Simulation summary

Calculations on the Ni_Li defect (3-fold site) in anticotunnite Li₂O (1 out of 32) with r2SCAN+rVV10 yield a net spin magnetization integrated over the cell of 1 μ_B and a highest spin magnetic moment among all atomic sites of 0.929 μ_B.

With MACE-MPA-0 (machine-learned potential), we obtain for the orthorhombic Ti₃Ge (001) surface (Cmcm) (thickness t = 9.1 Å) a surface energy σ of 1.70 J/m^2.

Calculations on rhombohedral Zr₆RuIn (R3̄) with HISS yield an average DOS within approximately ±0.4 eV of the Fermi level of 0.715 states/eV per atom.

In experiments on NbSi2 (P6222), the work function is 4.34 eV. With DFT (r2SCAN), we obtain for the (11-20) surface of C40 NbSi2 (P6422) (6.4 Å film) a workfunction of 4.21 eV.

Calculations on the Bi_Te defect (site 2 of 3) in a sheet of Hf₂TaS₃Te₃ (1 out of 9) with r2SCAN+D3(BJ) (remark: doubtful) yield a workfunction of 4.59 eV.

With DFT (r2SCAN), we obtain for Ga substituting for V in C15 TaV2 (Fd-3m) (1 in 16) a lattice constant a of 7.111 Å, a ⟨dNN⟩ (dopant site, 6-fold coordination) of 2.560 Å and a volume change per atom of 0.366 %.

With TPSS, we obtain for the (110) surface of Al2AsBi (I-42d) (6.4 Å film) (remark: doubtful: it includes the strain energy of another functional's geometry) a surface energy σ of 0.55 J/m^2.

With N12, we obtain for Sn substituting for Ga in CsGaH4 (Pnma) (12.5% Sn) a net spin magnetization integrated over the cell of 1.001 μ_B and a highest spin magnetic moment among all atomic sites of 0.195 μ_B.

With DFT (r2SCAN), we obtain for the (100) surface of YInV2O8 (I-4m2) (7.0 Å film) an electron affinity of 4.62 eV.

Calculations on Pb2TiRuO6 (Pm) with HSE06+D3 (remark: doubtful: the cell and its end members may not have kept one structure) yield an energy of mixing ΔE_mix (reference states: PbRuO₃ and PbTiO₃, both in space group P21/m) of 32.22 meV/atom.

With OFR2, we obtain for tetragonal SrNbIr (P4/nmm) an average DOS within approximately ±0.4 eV of the Fermi level of 0.807 states/eV per atom.

With PBEsol+SOC, we obtain for cubic Ta₂Co₆B (Fm3̄m) an average DOS within approximately ±0.2 eV of the Fermi level of 0.668 states/eV per atom, a highest spin magnetic moment among all atomic sites of 0.159 μ_B and a maximum absolute m_orb over all atomic sites of 0.006 μ_B.

With DFT (PBEsol), we obtain for CdHg2SeTe2 (Imm2) a cell volume per atom of 32.4 Å³ per atom.

Calculations on Pb substituting for Al (site 9 of 9) in PtAgCuAl9 (P4mm) (1 in 36) with DFT (r2SCAN) yield a ΔE_sub of 1.52 eV.

Calculations on orthorhombic YTeO (Cmce) with hybrid DFT (HSE06) yield an average DOS within approximately ±0.4 eV of the Fermi level of 0.144 states/eV per atom.

Calculations on an isolated sheet of rhombohedral CBiO₃ (R3̄m) (2-layer-thick film) with HISS yield an electron affinity of 2.64 eV.

With PET-MAD-S 1.6 (machine-learned potential), we obtain for the La_Ba defect in orthorhombic Ba₂Au₄Ga₃Sb (C222) (1 out of 6) a ΔE_sub of -0.19 eV.

With HISS, we obtain for orthorhombic Zn₂NI (Pnma) a calculated Eg of 3.47 eV.

With DFT (PBEsol), we obtain for the orthorhombic Mg₄La₂PtAg (010) surface (Amm2) (thickness t = 8.8 Å) a workfunction of 3.30 eV.

With hybrid DFT (HSE06), we obtain for monoclinic BaIn₂As₂ (P2/m) a calculated width of the largest electronic gap close to EF of 0.652 eV and a calculated gap between the highest occupied and lowest unoccupied levels of 0.652 eV.

With DFT (PBEsol), we obtain for the tetragonal SrCa₂Au₃ (101) surface (P4/mmm) (thickness t = 6.9 Å) a surface energy σ of 0.83 J/m^2.

With hybrid DFT (HSE06), we obtain for the monoclinic Mg₂GaAl₂ (001) surface (P2/m) (thickness t = 6.9 Å) a calculated Eg of 0.00 eV.

Calculations on a (100) slab of Ca₂Pd₂Cu (thickness ≈ 7 Å, indices referred to the ordered cell) with DFT (PBEsol) yield an average DOS within approximately ±0.2 eV of the Fermi level of 0.424 states/eV per atom.

With DFT (PBEsol), we obtain for rhombohedral ordered Mg₀.₅Cd₀.₂₅Zn₀.₂₅Te (R3m) (remark: without LO-TO splitting) an ω_max(Γ) of 278 cm-1.